Calculated properties

a freestanding (011)-oriented HfO2 thin film 16 cation layers thick, cut from the ferroelectric orthorhombic Pca2_1 phase (polar axis along c, clean surfaces, labeled by the as-cut polarization) was studied in one-shot HSE06 on r²SCAN+rVV10 orbitals and geometries (remark: not checked against measurements), where its energy of the crystal that it was cut from relative to the bulk monoclinic (P21/c) phase equals 71.9 meV per cation. Within r²SCAN-D4/SMD//B3LYP-D4, the silicon nitride wet-etch step in which water, aided by H3PO4, cleaves the Si–N bond of Si(OH)2-NH in the ring cluster model Si(OH)2NH(SiH2NH)2 in aqueous solution (associative pathway, 3 additional explicit waters, etchant concentration 1 mol/L) (remark: this method missed its lab check; the change with temperature is unreliable; ωB97M-V's Si-N barriers are far below those from measured etch rates) is found to have a log10 of the Eyring rate per bond in s⁻¹ (80 °C, 1 mol/L of etchant) of 5.7 and a log10 of the Eyring rate per bond in s⁻¹ (160 °C, 1 mol/L of etchant) of 5.2. Within HSE06, boron on a lattice site (B(C)) in diamond (carbon) (lowest-energy structure taken separately for each charge) is found to have a change in formation energy at a hydrostatic volume change of -1.5% (charge -1, Fermi level at the valence band top) of 79 meV, a change in formation energy at a hydrostatic volume change of +1.5% (charge -1, Fermi level at the valence band top) of -80 meV, a change in formation energy at -2% biaxial strain in the (001) plane (charge -1, Fermi level at the valence band top) of 40 meV, a change in formation energy at +2% biaxial strain in the (001) plane (charge -1, Fermi level at the valence band top) of -440 meV, a change in formation energy at -1% strain under uniaxial stress along [110] (charge -1, Fermi level at the valence band top) of -6 meV and a change in formation energy at +1% strain under uniaxial stress along [110] (charge -1, Fermi level at the valence band top) of -109 meV. Within HSE06-D3(BJ)//r²SCAN+rVV10, the reaction Br* + H* → HBr(g) (recombinative desorption) at two neighbouring atoms of a step's edge (C-Br and C-H) on otherwise H-passivated 4H-SiC(0001) surface with bilayer-high steps (2.62 nm² simulation cell) (remark: not checked against measurements) is found to have a reaction energy (to the separated products) of 3.42 eV.